DFT results

phosphosilicate glass (PSG) with P:Si = 1:8 (Si₃₂P₄O₇₄ model), one NH3 molecule, at the transition state in the bottleneck of one simulation cell, within a ring of 7 Si and 7 O, centered 2.44 Å from the nearest atom of the unperturbed glass, shortest contact H···O 2.03 Å by r²SCAN+rVV10 (remark: the glass is a bond-switching model) → net molecular charge (Bader) 0.01 e, maximum intramolecular bond length d_max 1.019 Å, max. glass-atom displacement 0.31 Å, deformation energy of the glass 0.28 eV